{"formula": "monoclinic Pt₂PdZrSc₂", "sg": "C2/c", "xc": "WC", "remark": "doubtful: it includes the strain energy of another functional's geometry", "mixing energy relative to Sc₂ZrPt₃ and Sc₂ZrPd₃ in the Immm structure [meV per atom]": -1.573}